First-principles data

AM05 predicts that the point defect Li(W) in WAs2 (#12) (1 in 12) (remark: doubtful: it includes the strain energy of another functional's geometry) has a substitution energy E_sub of -0.3 eV.

DFT (PBEsol) gives Hf substituting for Sr (site 1 of 2) in BaSr2Cu (R3m) (1 in 14) a substitution energy E_sub of 1.5 eV.